{"formula": "an O vacancy with added NH near the interface of amorphous HfO2 on amorphous InGa3Zn2O8", "case": "0.7 Å into the amorphous InGa3Zn2O8 from interface 1", "xc": "HISS", "remark": "one site in one model; the glass itself may hold the carrier; the passivant doesn't stay bonded at the defect; includes a wider rearrangement of the stack; the same calculation in HSE06 missed its lab check", "transition level above valence band of amorphous InGa3Zn2O8 (+5/0) [eV]": 2.83}
{"formula": "substitutional N on an O site near the amorphous Al2O3/amorphous InGa3Zn2O8 interface", "case": "in the amorphous InGa3Zn2O8, 2.5 Å away from interface 1", "xc": "r2SCAN", "remark": "one site in one model; one charge is only metastable; the glass itself may hold the carrier; includes a wider rearrangement of the stack; an unsure charge correction; the same calculation in HSE06 missed its lab check", "transition level above valence band of amorphous InGa3Zn2O8 (+5/+4) [eV]": 2.11}